Computed values

1. Y7RuBr12 (space group R-3, rhombohedral): r2SCAN+rVV10 Y 4d orbital occupancy per atom 1.8, Y 4d-band center vs. EF (occupied states) -3.39 eV, Ru 4d orbital occupancy per atom 7.3, Ru 4d-band center vs. EF (occupied states) -2.50 eV, Br 4p orbital occupancy per atom 5.4, Br 4p-band center vs. EF (occupied states) -5.51 eV
2. C15H10ClNO2 (space group P-1): r2SCAN+rVV10 avg. Bader charge (C) 0.21 e, avg. Bader charge (H) 0.08 e, avg. Bader charge (O) -1.18 e, avg. Bader charge (N) -1.31 e, avg. Bader charge (Cl) -0.24 e